With CCSD(T)//ωB97X-D3(BJ), we obtain for gaseous PtO (name: platinum monoxide) an adiabatic ionization energy of 9.93 eV. Calculations on gaseous NiO (name: nickel monoxide) with ωB97M-V//ωB97X-D3(BJ) (remark: the double hybrid and the other functionals disagree) yield an adiabatic ionization energy of 9.08 eV. With PBE0-D3(BJ)//ωB97X-D3(BJ), we obtain for gaseous Zn(OtBu) (name: (tert-butoxo)zinc) (remark: not checked against measurements; the ion is at best metastable) an adiabatic ionization energy of 7.97 eV. With CCSD(T)//ωB97X-D3(BJ), we obtain for gaseous SiHI2 (name: diiodosilyl radical) an adiabatic ionization energy of 7.34 eV. With CCSD(T)//ωB97X-D3(BJ), we obtain for gaseous Mo(CO)(CNMe) (name: carbonyl(methyl isocyanide)molybdenum) (remark: not checked against measurements; a large triples correction; a ground state's spin is unsure) an adiabatic ionization energy of 5.63 eV. Calculations on gaseous PCl(OSiMe3) (name: chloro(trimethylsiloxo)phosphorus) with ωB97M-V//ωB97X-D3(BJ) (remark: not checked against measurements) yield an adiabatic ionization energy of 6.99 eV. Calculations on gaseous PCl3 (name: phosphorus trichloride) with CCSD(T)//ωB97X-D3(BJ) (remark: not checked against measurements) yield an adiabatic ionization energy of 9.79 eV, an adiabatic electron affinity of 1.27 eV and an anion vertical detachment energy of 3.76 eV. With ωB97M-V//ωB97X-D3(BJ), we obtain for gaseous TaCl4(PH3) (name: tetrachloro(phosphine)tantalum) (remark: not checked against measurements) an adiabatic ionization energy of 6.95 eV.